monoclinic HfO2(001) between Ti3AlC(001) electrodes, Ti atom (bonded to 2 C at 2.12 to 2.17 Å, 1 O at 2.13 Å and 2 Al at 2.78 to 2.92 Å; bonded to the added C; in the electrode's outer plane) at interstitial C (0.5 Å outside the electrode's outer plane) in a stack; r2SCAN ΔSCF (remark: atoms' shifts narrowly missed their lab check; one small model of the interface; the stack's own moments are left out); Ti 2p3/2 XPS peak position in binding energy (EF = 0, calibrated to one measured peak): 454.41 eV; Ti 2p core-level shift relative to the mean binding energy inside the defect-free electrode: 0.24 eV
[Pd(C3H4N2)2(H2O)2]²⁺(aq), square planar, singlet, ligand bound by 2 ring N, protonated at ring N ×2; ligand, in any protonation state: imidazole; B3LYP-D4/C-PCM with no outer waters; O–H bond length for the most positively charged H: 0.974 Å; zero-point vibrational energy (ZPVE): 520.9 kJ/mol; number of atoms directly bonded to the palladium atom: 4
tetragonal O3SrTi, Au_{Ti} center, charge -3, atom: O with 1 Ti at 1.86 Å, 1 Au at 1.98 Å and 2 Sr at 2.36 to 2.45 Å, 2.0 Å from the defect; r2SCAN ΔSCF (remark: such values missed their lab check); O 1s core-level shift relative to the same site in the perfect crystal: 0.10 eV; O 1s core-level shift with respect to the site-averaged pristine bulk value: 0.10 eV; initial-state O 1s binding-energy shift with respect to the corresponding site in the pristine crystal: 0.06 eV; screening contribution to the O 1s binding-energy shift with respect to the corresponding site in the pristine crystal: 0.04 eV
reaction NiCp(NO)* → Ni(Cp)* + NO* on Ni/Si-terminated NiSi(111) precovered with 5.2 Cl per nm², periodic surface cell of 1.16 square nanometres; rev-vdW-DF2 (remark: this method missed its lab check on clean surfaces' barriers; the layer rearranges into a higher form than its reference, and a lower one may exist; the search may have missed a lower arrangement of the layer); reaction barrier measured from the adsorbed reactant: 0.62 eV; ETS relative to the gas-phase reactant: -1.17 eV; ΔEa,app (covered − clean), with gas-phase reference states: 1.32 eV
amorphous In-Ga oxide (In:Ga = 2:1), In atom (bonded to 5 O and 1 H; to 6 O without the defect; 2.18 Å from the defect) at an O vacancy holding one H (charge +1; as H on metal; the missing O was bonded to 3 In and 1 Ga; nearest metals In at 2.2 Å, In at 2.2 Å, In at 2.2 Å, Ga at 2.3 Å and Ga at 4.0 Å); r2SCAN (remark: such values missed their lab check, which had only other elements; a learned potential made the glass); ¹¹⁵In nuclear quadrupole coupling constant (C_Q): -342 MHz; asymmetry ηQ of the quadrupole coupling tensor: 0.23
surface reaction CH3C_ads → CH3_ads + C_ads at the Al-terminated (10-11) surface of Ni2Al3; RPBE//rev-vdW-DF2; reaction barrier measured from the adsorbed reactant: 1.77 eV
amorphous In-Ga-Zn oxide (In:Ga:Zn = 5:1:6), O atom (bonded to 2 In and 2 Zn; 3.42 Å from the defect) at an O vacancy with one H 2.5 Å away (charge -1; as H on metal; the missing O was bonded to 2 In and 2 Zn; the metals nearest to the vacant site are In at 1.6 Å, In at 1.9 Å, In at 2.5 Å, Zn at 2.5 Å and Zn at 2.8 Å); r2SCAN (remark: not checked against measurements; a learned potential made the glass; it may ionize in a larger cell; metals trap two of the electrons, and in HSE06 such forms are almost never as stable as charge +1; includes a lasting rearrangement of the glass; without the cell's charged background, about 0.2 eV higher per unit of positive charge; with the core hole its sign may differ); initial-state chemical shift of the O 1s binding energy from its mean in the defect-free film: 0.10 eV; initial-state ΔBE(O 1s) vs. the same atom without the defect: -0.05 eV
SiO2-capped Si0.75Ge0.25(001) pseudomorphically strained to silicon, Ge atom (bonded to 3 Si at 2.38 to 2.41 Å and 1 Ge at 2.43 Å; 4.8 Å from the defect's centre; 6.2 Å into the Si0.75Ge0.25 from the interface) at interstitial H (charge -1; 8.7 Å into the Si0.75Ge0.25 from the interface) in a stack; HSE06 (remark: one small model of the interface; the alloy is an ordered stand-in); q_Ge (IAO, ground state): -0.10 e